First-principles data

Formula & Symmetry & lab value & Theory & Remark & Result \\
\hline
In5ZnZr6 & Cmmm & - & r2SCAN & - & states at the Fermi level per eV per atom of its element (Zr 4d) 1.03; states at the Fermi level per eV per atom of its element (Zn 3d) 0.016; states at the Fermi level per eV per atom of its element (In 5s) 0.017; states at the Fermi level per eV per atom of its element (In 5p) 0.23 \\
wurtzite magnesium selenide & P63mc & MgSe (zinc blende, F-43m): band gap 4.05 eV (300 K) & r2SCAN & - & r2SCAN gap without the coupling 3.40 eV \\
ThSiS & I4/mmm & - & r2SCAN & - & absorption of a small sphere in water (400 to 700 nm) 13 μm²/μm³; absorption of a small sphere in water (700 to 1350 nm) 9.4 μm²/μm³ \\
SnIn5 & R32 & - & r2SCAN & - & permittivity at 633 nm (ε1) -43; permittivity at 633 nm (ε2) 14 \\
CaHgGa2Cl8 & R-3 & - & r²SCAN+rVV10 shifted to the HSE06 gap & - & refractive index at long wavelengths 1.80; electronic permittivity 3.25; refractive index at 589 nm 1.84; birefringence at long wavelengths 0.025; birefringence at 589 nm 0.028; Abbe number 30 \\
C3H6NNaO4 & P21/c & - & r²SCAN+rVV10 & - & shear modulus 14.1 GPa; Young's modulus 35.9 GPa; Poisson ratio 0.27; density 1.87 g/cm³; hydrostatic bulk modulus 24.2 GPa; universal anisotropy index 2.1 \\
Co2NiTe6 & P-31m & - & r²SCAN+rVV10 & metallic, and in good metals electrons carry most of the heat & bulk over shear modulus 2.29; longitudinal sound speed 3.27 km/s; transverse sound speed 1.72 km/s; mean sound speed 1.92 km/s; Debye temperature 203 K; minimum lattice thermal conductivity 0.47 W/(m K) \\
C30H30Gd2N2O16 & P-1 & - & r²SCAN+rVV10 & - & volume 9.9 Å³ per atom \\
AlBa2SbTe5 & Pnma & - & r²SCAN+rVV10 shifted to the HSE06 gap & - & refractive index at long wavelengths 2.90; electronic permittivity 8.43; refractive index at 589 nm 3.62; birefringence at long wavelengths 0.110; birefringence at 589 nm 0.262; onset of direct absorption at 1 per μm 2.08 eV \\
Dy4Te3S4 & C2/m & - & r²SCAN+rVV10 & - & bulk modulus 59 GPa \\
Sr4Mg3Zn & P4/mmm & - & r2SCAN & - & states at the Fermi level per eV per atom of its element (Sr 4d) 0.97; states at the Fermi level per eV per atom of its element (Zn 3d) 0.005 \\
ZnRh2V & Pmmm & - & r2SCAN & - & largest spin moment within a sphere 1.06 μB \\
NiLaPO & P4/nmm & - & r2SCAN & - & shear modulus 49.7 GPa; Young's modulus 129 GPa; Poisson ratio 0.29; density 6.13 g/cm³; hydrostatic bulk modulus 101 GPa; universal anisotropy index 0.46 \\
Ca8Ir2Ag & Cm & - & r2SCAN & - & nearest neighbours (Ca–Ir) 2.89 Å; nearest neighbours (Ca–Ag) 3.20 Å \\
CuIrLi2H6 & P-3m1 & - & r2SCAN & - & mean Bader basin volume (Li) 3.9 Å³; mean Bader basin volume (Ir) 20.4 Å³; mean Bader basin volume (Cu) 18.9 Å³; mean Bader basin volume (H) 8.3 Å³ \\
GaNiCoCr & F-43m & - & r2SCAN & - & mean Bader charge (Cr) 0.74 e; mean Bader charge (Co) -0.36 e; mean Bader charge (Ni) -0.56 e; mean Bader charge (Ga) 0.18 e \\